Simulation summary

zirconium tin selenide ZrSn₂Se₆ (C2/m), 2D sheet, 2 layers / PBE+D3(BJ) / ionization potential: 5.78 eV
diamond (C), (110) surface, 5.0 Å film, hydrogen-capped / DFT-r2SCAN / ionization potential: 3.53 eV
lead bromide PbBr₂, 2D sheet / DFT-PBEsol / ionization potential: 6.84 eV
wulfenite (PbMoO₄) (I4₁/a), (001) surface, 9.0 Å film / DFT-PBEsol / ionization potential: 6.91 eV
(100)-oriented ferroelectric orthorhombic HfO₂ surface, 5.2 Å film / DFT-PBE / ionization potential: 7.37 eV
(100)-oriented ordered Ge₀.₅Si₀.₅O₂ surface (P2₁), 4.4 Å film / DFT-PBE / ionization potential: 8.34 eV
Sr2Cl2BrI (R3m), (11-20) surface, 4.8 Å film / DFT-PBE / ionization potential: 6.35 eV
Li₂TeO₃ (C2/c), 2D sheet, 2 layers / HSE06@PBE / ionization potential: 6.45 eV